Simulation summary

compound, space group, system, theory, smallest-magnitude principal value of the ¹³C hyperfine tensor [MHz], principal ¹³C hyperfine coupling constant of intermediate magnitude [MHz], largest-magnitude principal value of the ¹³C hyperfine tensor [MHz], core-polarization correction to the ¹³C Fermi-contact hyperfine coupling [MHz]
C, Fd-3m, "interstitial H, charge 0, spin 1/2, about D3d symmetry, nucleus: C with 4 C at 1.52 to 1.54 Å, 3.68 Å from the atom with the most spin, mean of 6 alike", HSE06, 7.53, 7.66, 10.1, -0.56
4H-SiC, -, "boron interstitial, 4H polytype, charge +2, spin 1/2, about C3v symmetry, nucleus: C with 4 Si at 1.88 to 1.90 Å, 4.22 Å from the atom with the most spin, mean of 3 alike", HSE06, 22.2, 22.3, 29.6, -2.14